First-principles data

Compound  Space group  System  Theory  Remark  ¹¹⁹Sn isotropic hyperfine parameter [MHz]  Anisotropic ¹¹⁹Sn hyperfine coupling constant b (A∥ = a + 2b) [MHz]
rutile SnO2  P42/mnm  Ga on Sn's site next to Ga on Sn's site, charge -1, spin 1/2, about Cs symmetry, nucleus: Sn with 6 O at 2.04 to 2.18 Å, 2.18 Å from the atom with the most spin  HSE06  the isotropic part lacks core polarization  148  7.64